Computed values

* a-InGaZnO$_4$, Zn atom (bonded to 4 O; 2.97 Å from the defect) at an O vacancy with one H 2.2 Å away (charge -1; as H on metal; the missing O was bonded to 1 Ga and 2 Zn; the metals nearest to the vacant site are Zn at 1.6 Å, Ga at 1.7 Å, Zn at 1.7 Å, Zn at 2.7 Å and Zn at 3.3 Å): DFT (r2SCAN) (remark: not checked against measurements; a learned potential made the glass; it may ionize in a larger cell; metals trap two of the electrons, and in HSE06 such forms are almost never as stable as charge +1; without the cell's charged background, about 0.2 eV higher per unit of positive charge; with the core hole its sign may differ) initial-state chemical shift of the Zn 1s binding energy from its mean in the defect-free film -0.26 eV, Zn 1s binding energy shift in the initial-state approximation, relative to the same atom without the defect -0.27 eV
* rutile GeO$_2$ (P42/mnm) with a 1.04% F fraction on the O sublattice (7.5×10²⁰ cm⁻³), neutral dopants in a periodic supercell, undoped r2SCAN lattice parameters, without SOC: TASK on r2SCAN geometries (remark: not checked against measurements) host-core-aligned shift of the valence band maximum (VBM) with doping -0.027 eV, retained spectral weight at the valence band maximum (VBM) 98 %, atom-projected weight of F at the valence band edge E$_V$ 0.1 %, CBM shift upon doping, with host-core alignment -0.072 eV, spectral weight P$_{Km}$(k) of the conduction band edge state 99 %, F-projected weight of the conduction-band edge 0.3 %
* cubic diamond (C), substitutional nitrogen impurity neighboring a substitutional magnesium impurity, energetically preferred configuration in each charge state: hybrid DFT (HSE06) Fermi level above E$_V$ at which the stable charge state changes between 0 and -1, for a hydrostatic volume change of -1.5% 2.147 eV, Fermi level above E$_V$ at which the stable charge state changes between 0 and -1, for a hydrostatic volume change of +1.5% 2.130 eV, ε(0/-1) − E$_{VBM}$ at -2% (001) biaxial strain, lowest-energy orientation 2.091 eV, ε(0/-1) − E$_{VBM}$ at +2% (001) biaxial strain, lowest-energy orientation 1.934 eV, (0/-1) charge transition level above the VBM at -1% strain under uniaxial stress along [110], most favorable defect orientation 2.143 eV, (0/-1) charge transition level above the VBM at +1% strain under uniaxial stress along [110], most favorable defect orientation 2.096 eV
* amorphous In-Zn-O with In:Zn = 1:1, In atom (bonded to 6 O; 3.56 Å from the defect) at an O vacancy holding two H (charge +2; as one H on metal and a hydroxyl; the missing O was bonded to 2 In and 2 Zn; nearest metals Zn at 1.9 Å, In at 2.1 Å, Zn at 2.6 Å, In at 3.0 Å and In at 3.6 Å): HSE06 on r2SCAN geometries (remark: such values missed their lab check, which had only other elements; a learned potential made the glass) QCC C_Q for In-115 -290 MHz
* interstitial molecular O$_2$ in amorphous indium zinc oxide (In:Zn = 1:3), at a site beside a void where it rests at charge 0 as a triplet O2 molecule, with O bonded to Zn at 2.45 Å, In at 2.46 Å, and O bonded to Zn at 2.34 Å: HISS (remark: a learned potential made the glass; not checked against measurements, and a related check on crystals missed; one site in one model) (2−/−) thermodynamic transition level below the conduction band edge 0.66 eV
* I-modified (100) Si (2×1 reconstruction, starting termination of one H per dimer atom, 3.4 I-for-H substitutions per nm²), recoil ejection of I from the surface, PKA: outermost I with 1 I–Si bond to the surface, direction: outward normal, cell: 1.18 nm², temperature: 0 K: r2SCAN molecular dynamics (remark: this method missed its lab check on differences between elements' cohesive energies; from the kinematics of one elastic head-on hit from behind, so not a sputtering threshold) minimum He projectile energy E$_{min}$ for the threshold recoil 35.3 eV, minimum Ne projectile energy E$_{min}$ for the threshold recoil 8.84 eV, minimum Ar projectile energy E$_{min}$ for the threshold recoil 5.75 eV, minimum Kr projectile energy E$_{min}$ for the threshold recoil 4.37 eV, minimum Xe projectile energy E$_{min}$ for the threshold recoil 4.19 eV, electron beam energy at the knock-on threshold 202 keV
* α-cristobalite SiO$_2$(101) with a single-silanol density of 4.9 nm⁻², reaction O-H* + SiMe(NMe2)3 → O-SiMe(NMe2)2* + HNMe2 (first ligand exchange), periodic cell with a 1.63 nm² cross section: HSE06-D3(BJ)//r2SCAN+rVV10 (remark: not checked against measurements) initial-state adsorption energy ΔE$_{ads}$ (negative if energetically favourable) -1.06 eV, reaction energy from separated reactants to separated products -1.19 eV, reaction energy ΔE at the best site sampled, with reactants and products at infinite separation -1.41 eV, E(adsorbed products before desorption) − E(separated reactants) -1.51 eV, gaseous product desorption energy 0.33 eV
* AlN, zirconium replacing aluminum, charge -1, spin 1, about C3v symmetry, nucleus: Al with 4 N at 1.89 to 1.92 Å, 4.58 Å from the atom with the most spin: DD-PBE0 on HSE06 geometries (remark: the isotropic part lacks core polarization) isotropic component of the aluminum-27 hyperfine interaction -2.64 MHz, ²⁷Al anisotropic hyperfine constant b (A∥ = a + 2b) -0.19 MHz